- a free-standing (001) film of 6 cation layers cut from polar orthorhombic (Pca21) HfO2, polar axis c, with 1 × (Cl⁻ added on the positive face and H⁺ added on the negative face) per 26 Å² cell: HSE06 on r2SCAN+rVV10 geometries (remark: not checked against measurements; sensitive to the arrangement of H) vacuum level difference between the polar faces (positive minus negative) 0.45 eV
- freestanding (101)-oriented ZrO2 thin film 8 cation layers thick, cut from the ferroelectric orthorhombic Pca2_1 phase, top and bottom surfaces each with 5 adsorbed H2O per 37 Å² cell, polar direction c: LDA on r2SCAN+rVV10 geometries (remark: not checked against measurements; it may have no barrier to the lower form; some molecules are loosely bound and turn easily; sensitive to the arrangement of H; only metastable) vacuum level difference between the polar faces (positive minus negative) -3.46 eV
- freestanding (001)-oriented Hf0.5Zr0.5O2 thin film 6 cation layers thick, cut from the ferroelectric orthorhombic Pca2_1 phase, polar axis c, Hf and Zr in alternate planes, at +3% biaxial strain, with 1 × (OH⁻ added on the positive face and H⁺ added on the negative face) per 28 Å² cell: PBEsol on r2SCAN+rVV10 geometries (remark: not checked against measurements; sensitive to the arrangement of H) vacuum level difference between the polar faces (positive minus negative) 0.71 eV